Calculated properties

Q: What does DFT (r2SCAN) give for a Zr dopant on an Y site (Zr_Y) in Y₂Pt₉Sb (yttrium platinum antimonide) (space group P4/mmm) (1 of 4 replaced)?
A: The average DOS within approximately ±0.4 eV of the Fermi level is 0.419 states/eV per atom.

Q: What does SCAN+rVV10 give for a Si dopant on a C site (Si_C) in AlV₄C₂P (space group P6̄m2) (1 of 8 replaced)?
A: The average DOS within approximately ±0.4 eV of the Fermi level is 0.501 states/eV per atom.

Q: What does DFT (r2SCAN) give for a neutral Nb vacancy (V_Nb) in Nb₆MoSn intermetallic (space group Pm3̄) (supercell of 32 atoms)?
A: The average DOS within approximately ±0.4 eV of the Fermi level is 0.810 states/eV per atom.

Task: estimate the DFT (PBEsol) result for a neutral Bi vacancy (V_Bi) (site 1 of 2) in Ni₂InBi intermetallic (space group P6̄m2) (supercell of 36 atoms).
Answer: average DOS within approximately ±0.4 eV of the Fermi level 0.682 states/eV per atom

Task: estimate the optB88-vdW result for a P dopant on a C site (P_C) (site 2 of 4) in Ta₃Nb₄C₇ (tantalum niobium carbide) (space group R3̄m) (doped with 4.76% phosphorus).
Answer: average DOS within approximately ±0.4 eV of the Fermi level 0.350 states/eV per atom

Q: What does HSE06+D3(BJ) give for VHf₄S₉Te (space group P3m1)?
A: The average DOS within approximately ±0.4 eV of the Fermi level is 0.070 states/eV per atom, the spin polarization near the Fermi level is 50.33 % and the highest spin moment of any atom is 1.726 μ_B.

Q: What does HSE06+D3(BJ) give for a Ga dopant on a vanadium site (Ga_V) in HfVS₄ (hafnium vanadium sulfide) (space group P3̄m1) (1 of 6 replaced)?
A: The average DOS within approximately ±0.4 eV of the Fermi level is 0.074 states/eV per atom, the spin polarization near the Fermi level is 51.63 %, the cell spin magnetic moment is 4.037 μ_B and the highest spin moment of any atom is 1.135 μ_B.

Task: estimate the HSE12s result for a Ta dopant on a Nb site (Ta_Nb) in NbHf₂S₃Te₃ (space group P3m1) (1 of 4 replaced).
Answer: average DOS within approximately ±0.4 eV of the Fermi level 0.327 states/eV per atom

Task: estimate the MS1 result for Mg₅CuNi₂O₈ (magnesium copper nickel oxide) (space group P4/mmm) (remark: doubtful).
Answer: average DOS within approximately ±0.4 eV of the Fermi level 0.067 states/eV per atom, spin polarization near the Fermi level 76.90 % and highest spin moment of any atom 1.705 μ_B

Task: estimate the r2SCAN+SOC result for a Cd dopant on a Ga site (Cd_Ga) in La₂Ag₃GaAl₄ intermetallic (space group P4̄m2) (1 of 4 replaced).
Answer: average DOS within approximately ±0.4 eV of the Fermi level 0.450 states/eV per atom

Q: What does DFT (r2SCAN) give for a neutral Pd vacancy (V_Pd) (site 3 of 3) in Pd₄La₂As₃P (space group P4̄m2) (supercell of 40 atoms)?
A: The average DOS within approximately ±0.4 eV of the Fermi level is 0.408 states/eV per atom.

Task: estimate the DFT (PBEsol) result for a Ga dopant on a Si site (Ga_Si) (next to 8 Mo and 2 Si) in pentamolybdenum trisilicide (Mo₅Si₃) (space group C2/c) (1 of 12 replaced).
Answer: average DOS within approximately ±0.4 eV of the Fermi level 0.635 states/eV per atom

Q: What does rev-vdW-DF2 give for Cu substituting for Rh in VRh2Ga (space group P4/mmm) (1 in 16)?
A: The average DOS within approximately ±0.4 eV of the Fermi level is 0.646 states/eV per atom.

Q: What does HSE12 give for Mg substituting for Zn in Y4CuZn2Ga (space group R-3m) (1 in 8)?
A: The average DOS within approximately ±0.4 eV of the Fermi level is 0.563 states/eV per atom.

Task: estimate the mTASK result for TlPdF3 (space group Pm-3m).
Answer: average DOS within approximately ±0.4 eV of the Fermi level 0.257 states/eV per atom

Q: What does r2SCAN+SOC give for a neutral C vacancy (V_C) (next to 2 Nb and 4 Ta) in HfTa₄Nb₂C₇ (hafnium tantalum niobium carbide) (space group C2/m) (supercell of 28 atoms)?
A: The average DOS within approximately ±0.4 eV of the Fermi level is 0.322 states/eV per atom.

Task: estimate the r2SCAN+SOC result for a neutral Ag-on-Ir antisite defect (Ag_Ir) in MgIrAgIn intermetallic (space group F4̄3m) (supercell of 32 atoms).
Answer: average DOS within approximately ±0.4 eV of the Fermi level 0.374 states/eV per atom

Q: What does hybrid DFT (HSE06) give for La2CuNiRu2Ge4 (space group C222)?
A: The average DOS within approximately ±0.4 eV of the Fermi level is 0.455 states/eV per atom, the polycrystalline shear modulus in the Voigt-Reuss-Hill approximation is 55.40 GPa, the isotropic Young's modulus in the Voigt–Reuss–Hill (VRH) scheme is 143.4 GPa, the max. Γ phonon freq. (computed cell) is 261.0 1/cm, the ν (Hill average) is 0.294 and the longitudinal wave velocity of the polycrystalline aggregate is 4.824 km s⁻¹.

Task: estimate the DFT (PBEsol) result for MgCu3Zn9 (space group P-1).
Answer: average DOS within approximately ±0.4 eV of the Fermi level 0.286 states/eV per atom

Task: estimate the DFT (r2SCAN) result for a Cu dopant on a Fe site (Cu_Fe) (next to 4 Fe and 4 Ge) in Fe₂CoGe (iron cobalt germanide) (space group F4̄3m) (doped with 6.25% copper).
Answer: average DOS within approximately ±0.4 eV of the Fermi level 0.557 states/eV per atom, spin polarization near the Fermi level -26.93 %, cell spin magnetic moment 44.78 μ_B and highest spin moment of any atom 2.851 μ_B

Q: What does DFT (r2SCAN) give for Ga₂Ir₄Ca₄SiGe (space group I4mm)?
A: The average DOS within approximately ±0.4 eV of the Fermi level is 0.397 states/eV per atom, the polycrystalline shear modulus in the Voigt-Reuss-Hill approximation is 50.59 GPa, the isotropic Young's modulus in the Voigt–Reuss–Hill (VRH) scheme is 124.2 GPa, the Ca₂Ir₂GaSi–Ca₂Ir₂GaGe mixing energy (P4mm endmembers as reference) is -0.776 meV/atom, the ν (Hill average) is 0.227 and the longitudinal wave velocity of the polycrystalline aggregate is 4.262 km s⁻¹.

Task: estimate the LDA+SOC result for Si₄C₃Ge (space group Pmm2).
Answer: average DOS within approximately ±0.4 eV of the Fermi level 0.110 states/eV per atom

Q: What does DFT (PBEsol) give for MgAu₆Ag intermetallic (space group P6̄m2)?
A: The average DOS within approximately ±0.4 eV of the Fermi level is 0.307 states/eV per atom.

Q: What does r2SCAN+D3(BJ) give for a neutral S vacancy (V_S) in TaHfSSe₃ (space group P3m1) (supercell of 24 atoms)?
A: The average DOS within approximately ±0.4 eV of the Fermi level is 0.279 states/eV per atom.